FeWSn2 [P21], +2.4% biaxial strain in the (010) plane / GGA-PBE / density of states within about 0.2 eV of the Fermi energy 0.779 states/eV per atom / spin polarization near the Fermi level -43.83 % / maximum local spin moment 2.225 Bohr magnetons / strain energy 11.49 meV atom⁻¹ / mean in-plane stress (negative in compression) 3.962 GPa
hcp Mg [P6$_{3}$/mmc], (10-10) in-plane biaxial strain of +1.5% / r²SCAN / density of states within about 0.2 eV of the Fermi energy 0.371 states/eV per atom / strain energy 2.191 meV atom⁻¹ / mean in-plane stress (negative in compression) 1.072 GPa
rock-salt ScP [Fm-3m] / GGA-PBEsol / density of states within about 0.2 eV of the Fermi energy 0.133 states/eV per atom / isotropic shear modulus μ (Hill approximation) 66.67 GPa / modulus of elasticity (Hill average) 165.1 GPa / second-order elastic constant C$_{11}$ 244.1 GPa / second-order elastic constant C$_{12}$ 35.40 GPa / second-order elastic constant C$_{44}$ 49.01 GPa
SrGa2 [P6/mmm] / GGA-PBE / density of states within about 0.2 eV of the Fermi energy 0.444 states/eV per atom / average Fermi velocity 5.527 10⁵ m/s
MgAl$_{3}$ [Cmmm], (001) in-plane biaxial strain of +3% / PBE+D4 / density of states within about 0.2 eV of the Fermi energy 0.386 states/eV per atom / mean in-plane stress (negative in compression) 2.368 GPa
Sc2Nb2AuCu [Cm] / GGA-PBE (remark: doubtful: the average over energy may be far from the value at the Fermi level itself, and can even change the other way) / density of states within about 0.2 eV of the Fermi energy 0.637 states/eV per atom
IrCo$_{3}$ [Cmmm], (001) in-plane biaxial strain of +3% / LDA / density of states within about 0.2 eV of the Fermi energy 1.456 states/eV per atom / average Fermi velocity 2.857 10⁵ m/s / spin polarization near the Fermi level -32.99 % / maximum local spin moment 1.736 Bohr magnetons
RhPd [P4/mmm], -3.6% uniaxial strain along [110] / GGA-PBE / density of states within about 0.2 eV of the Fermi energy 1.965 states/eV per atom / average Fermi velocity 3.257 10⁵ m/s / strain energy 11.06 meV atom⁻¹ / uniaxial stress (tension positive) -6.044 GPa
CdGePAs [R3m], uniaxially strained by -3% along [0001], zero transverse strain / LDA / density of states within about 0.2 eV of the Fermi energy 0.337 states/eV per atom
CeO [Fm-3m], (111) in-plane biaxial strain of -1.5% / r²SCAN (remark: doubtful) / density of states within about 0.2 eV of the Fermi energy 0.899 states/eV per atom
Pb$_{5}$C$_{4}$Ge [Imm2] / TPSS / density of states within about 0.2 eV of the Fermi energy 0.114 states/eV per atom
NiPd [C2/m] / GGA-PBEsol / density of states within about 0.2 eV of the Fermi energy 1.588 states/eV per atom / average Fermi velocity 2.298 10⁵ m/s / spin polarization near the Fermi level -78.83 % / maximum local spin moment 0.846 Bohr magnetons
Ce2AuO4 [I4/mmm] / GGA-PBEsol / density of states within about 0.2 eV of the Fermi energy 1.399 states/eV per atom / spin polarization near the Fermi level 89.80 % / maximum local spin moment 0.773 Bohr magnetons
hexagonal Co2Ge [P63/mmc], at 6 GPa / WC / density of states within about 0.2 eV of the Fermi energy 1.057 states/eV per atom
Sn5C4Ge [R3m] / LDA / density of states within about 0.2 eV of the Fermi energy 0.348 states/eV per atom
Ta2Nb3As5 [C2/m], at 12 GPa / r²SCAN (remark: doubtful: the cells may differ in a second way, such as a distortion that only some of them made, so their differences needn't come from the stated change) / density of states within about 0.2 eV of the Fermi energy 0.361 states/eV per atom
SrAg$_{2}$Si$_{2}$ [I4/mmm] / PBE+D3(BJ) / density of states within about 0.2 eV of the Fermi energy 0.292 states/eV per atom
Heusler VMn$_{2}$Al / GGA-PBE (remark: doubtful) / density of states within about 0.2 eV of the Fermi energy 0.702 states/eV per atom / average Fermi velocity 2.232 10⁵ m/s / spin polarization near the Fermi level -93.47 % / maximum local spin moment 1.327 Bohr magnetons; vs experiment: ordered moment = 1.5 μB (L21, for Mn, 298 K, neutron powder diffraction)
SnTiC$_{2}$ [R-3m], pressurized to 1.5 GPa / WC / density of states within about 0.2 eV of the Fermi energy 0.211 states/eV per atom / average Fermi velocity 5.118 10⁵ m/s
HfCoNiSi$_{2}$ [I-4m2], (100) in-plane biaxial strain of -0.75% / GGA-PBEsol / density of states within about 0.2 eV of the Fermi energy 0.699 states/eV per atom / spin polarization near the Fermi level 4.40 % / maximum local spin moment 0.264 Bohr magnetons / strain energy 1.501 meV atom⁻¹ / mean in-plane stress (negative in compression) -2.465 GPa
cubic Laves phase ZrZn$_{2}$, pressurized to 2.5 GPa / LDA / density of states within about 0.2 eV of the Fermi energy 1.214 states/eV per atom
monoclinic RuHfSr2O6 [C2/m] / GGA-PBEsol / density of states within about 0.2 eV of the Fermi energy 0.268 states/eV per atom / spin polarization near the Fermi level -92.74 % / maximum local spin moment 1.381 Bohr magnetons
In$_{3}$PSb$_{2}$ [P3m1], lattice fixed to that of In$_{3}$AsSb$_{2}$ / GGA-PBE / density of states within about 0.2 eV of the Fermi energy 0.065 states/eV per atom
ordered Ti$_{0.5}$Hf$_{0.5}$ [Pmm2] / optB88-vdW / density of states within about 0.2 eV of the Fermi energy 0.893 states/eV per atom